Computed values

Ta6V2Au [Immm] by DFT (PBEsol) (remark: without LO-TO splitting) -> ω_max(Γ) 235 cm⁻¹